C₁₂H₃₆Cl₂P₄W [No. 121] by r2SCAN+rVV10 → net moment 0.04 μB per atom
La₂₀Cr₈C₁₂Te₇ [No. 225] by HSE06 hybrid DFT → calculated band gap 0.00 eV